Simulation summary

- reaction Mo((CH3)3CN)2(N(CH3)2)2* → Mo(CH3C(CH2)(CH3)N)((CH3)3CN)(N(CH3)2)2* + H* on Mo(321) precovered with 5.4 Al per nm², in-plane cell area 1.67 nm²: harmonic transition-state theory on r2SCAN+rVV10//rev-vdW-DF2 (remark: the same calculation in rev-vdW-DF2 missed its lab check on clean surfaces' barriers; may be too fast, as any rise to the separated fragments isn't counted) log10 k_fwd (s⁻¹) at 200 °C 7.7, log10 k_fwd (s⁻¹) at 300 °C 8.9, log10 k_fwd (s⁻¹) at 400 °C 9.7, log10 of the reaction probability per incident gas molecule at 300 °C 0.0